| Compound | Case | Theory | Remark | Magnitude of the difference between its faces' vacuum levels [eV] |
|---|---|---|---|---|
| unsupported (110) nanosheet comprising 8 cationic layers of m-Hf0.5Zr0.5O2 (P21/c) | Hf/Zr alternating plane by plane, after adsorption of 3 HCl per side per 38 Å² cell | r²SCAN on r²SCAN+rVV10 geometries | not checked against measurements; sensitive to the arrangement of H | 0.14 |